r2SCAN+rVV10 predicts that the (10-10) facet of Sc3MgAu4 (space group R-3m, #166) has a work function Φ of 3.57 eV.
r2SCAN+rVV10 predicts that the (102) facet of SrRh2Sb2 (space group P4/nmm, #129) has a work function Φ of 3.64 eV.